Calculated properties

At the RPBE ΔSCF on r²SCAN+rVV10 geometries level, a surface Ru atom (bonded to H, 6 Al and 4 Ru; level with the adsorbate-free surface's top heavy atom; one of 2 alike) beside reacted SiH3(NMe2) (split into C2H7NSi (on Al and Ru) and 2 × H (on Ru)) on bare RuAl(110) (coverage 1.00 per nm²) (remark: its lab check passed, but had no case like this; other products may be lower) shows a Ru 3d5/2 binding energy shift relative to the substrate peak of -0.03 eV.